Calculated properties

With HSE06 on r2SCAN geometries, we obtain for GaSb (F-43m) at 6.25% Si occupancy of the Ga site (1.1×10²¹ Si atoms per cm³) (ordered neutral dopants, r2SCAN+rVV10 lattice parameters of the pristine host, spin-orbit coupling neglected) (remark: this method missed its lab check) a calculated change in the band gap on doping (between the host-like band edges) of -0.128 eV.
With r2SCAN on HSE06 geometries, we obtain for the vacancy-Hf pair (V_{N}–Hf_{Al}) in 2H-aluminum nitride (charge +1, spin 1/2, about Cs symmetry, nucleus: Al with 4 N at 1.87 to 1.90 Å, 5.34 Å from the atom with the most spin, mean of 2 alike) (remark: rough, as it's sensitive to the k-mesh; the isotropic part lacks core polarization) an isotropic ²⁷Al hyperfine coupling a of 13.4 MHz and an axial ²⁷Al hyperfine coupling b (A∥ = a + 2b) of 1.67 MHz.
Calculations on a K atom occupying a Ni lattice site in trinickel silicide (Ni3Si) (Pm-3m) (chemical potentials bounded by the elemental phases or spontaneous vacancy formation, competing compounds not considered) with PBEsol on r2SCAN geometries (remark: not checked against measurements) yield a solution energy (Ni-rich, K from bulk K) of 6.81 eV and a solution energy (Si-rich, K from bulk K) of 6.11 eV.
Calculations on cleavage on the (10-10) plane of HfB2 (P6/mmm) (AlB2-type structure, cut between atomic planes 0.91 Å apart, with Hf outermost on one side and B on the other) with PBEsol on rescaled r2SCAN geometries (remark: not checked against measurements; may be of another magnetic state) yield a relaxed work of separation (both faces together, in the 1×1 cell) of 8.90 J/m², a rigid work of separation (both faces together, unrelaxed) of 9.90 J/m² and a peak traction (in rigid separation, estimated at r2SCAN's peak opening) of 60.7 GPa.
With rev-vdW-DF2, we obtain for the reaction Si(CH3)(N(C(CH3)(NCH3))(CH3))* → SiN(C(CH3)(NCH3))(CH3)* + CH3* on Ni(111) (remark: not checked against measurements) a reaction energy (each species adsorbed separately) of 0.39 eV.
Calculations on an O atom (bonded to 2 Ga and 1 Zn at 1.81 to 1.95 Å) in In-Ga-Zn oxide (amorphous, 1:4:1 metal atomic ratio) (defect-free, melt-quenched sample 6) with LAK on r2SCAN geometries (remark: such values missed their lab check; a learned potential made the glass) yield a quadrupole coupling C_Q of ¹⁷O of 4.62 MHz.
Calculations on the reaction RuO4 → RuO3* + O* (dissociative adsorption) on bare Ir(111) surface (1.02 nm² supercell) with RPBE//r2SCAN+rVV10 (remark: r2SCAN+rVV10 missed its lab check on barriers; a barrierless path may exist; a lower path may exist) yield an activation barrier (from the adsorbed state) of 0.31 eV, a transition-state energy (relative to the separated reactants) of -0.96 eV and a reverse barrier of 0.30 eV.
With r2SCAN + T-matrix and Boltzmann transport, we obtain for a Sb atom occupying a Mg lattice site in periclase (magnesia) (1E20 defects/cc, defect charge -1, free-carrier scattering off) (remark: this method missed its lab check on dopants that give free carriers; the defect's scattering is probably a little low; may not be converged in the phonon mesh) a reduction of the lattice thermal conductivity at 300 K of 55 % and an added thermal resistivity at 300 K of 22 m K/kW.